Calculated properties

NbN in I41md | r2SCAN | computed Eg: 0.51 eV; vs lab value: NbN (δ, cubic, Fm-3m): band gap 0 eV (a metal, no gap)
Tl3Cd8In2Te5F11 in P-4m2 | r2SCAN+rVV10 | computed Eg: 1.08 eV
Ta3N in Fddd | r2SCAN | computed Eg: 0.00 eV
CsK2YNb2O8 in P-3 | QSGW | computed Eg: 8.55 eV
Na7CuTe2O10 in P-1 | r2SCAN | computed Eg: 0.65 eV
Ti4Ga2N in P4/mmm | r2SCAN | computed Eg: 0.00 eV
alpha-germanium | G0W0 with spin-orbit coupling | computed Eg: 0.67 eV
Hf2PtBe3 in P63/mmc | PBEsol | computed Eg: 0.00 eV
CuBeAlSi2S7 in P31 | HSE06 | computed Eg: 2.73 eV
alpha-quartz SiO2 in P3221 | HSE06 | computed Eg: 7.78 eV; vs lab value: band gap 9.0 eV (quartz, approximate)
ditantalum nitride in P-3m1, without spin polarization | r2SCAN | computed Eg: 0.00 eV; vs lab value: Ta2N (hexagonal, P63/mmc): band gap 0 eV (metallic, no gap)
HfZr3Si8 in Pmm2 | r2SCAN | computed Eg: 0.00 eV